CdBeSi₂P₄ (space group I-4, No. 82)
functional: PET-OMat-S (machine-learned potential)
volume per atom: 19 Å3/atom

InNbC2 (space group P63mc), -4.5% biaxial strain in the (0001) plane
functional: PET-MAD-S 1.6+D3(BJ) (machine-learned potential)
volume per atom: 15 Å3/atom

AlScGaInO₆ (space group Cm, No. 8)
functional: DFT (PBE)
volume per atom: 12 Å3/atom

LuScTi2O7 (space group C2)
functional: DFT (r2SCAN)
volume per atom: 14 Å3/atom